Formula, Space group, Case, Method, Result
monoclinic Bi1 S3 Sb1, C2, +3% equibiaxial strain in (001), CHGNet 0.3.0 (machine-learned potential), "energy relative to the unstrained cell 2.248 meV/atom; mean in-plane stress, positive in tension 0.318 GPa"
Pt3Cu, Pmmm, -2.4% uniaxial strain along [001], MEAM (force field), "energy relative to the unstrained cell 4.311 meV/atom; uniaxial stress, positive in tension -4.240 GPa"
trigonal ordered HgS₀.₅Te₀.₅, P3m1, "+2% biaxial strain in (0001), no Poisson relaxation", Stillinger-Weber (force field), "energy relative to the unstrained cell 7.985 meV/atom; mean in-plane stress, positive in tension 2.168 GPa"
orthorhombic Ni5 Pt1, Cmmm, +2% axial strain in the [001] direction, MEAM (force field), "energy relative to the unstrained cell 1.778 meV/atom; uniaxial stress, positive in tension 2.472 GPa"